Calculated properties

Calculations on KAg3Se2 (C2/m) (+0.8% biaxial strain in the (010) plane) with GGA-PBEsol yield an energy relative to the unstrained structure of 0.537 meV atom⁻¹ and an average in-plane stress (tensile positive) of 0.481 GPa. Calculations on 8H-SiC (P63mc) (+1% uniaxial strain along [1-100]) with PET-OMAD-S (machine-learned potential) yield an energy relative to the unstrained structure of 1.444 meV atom⁻¹ and a uniaxial stress (tension positive) of 4.391 GPa.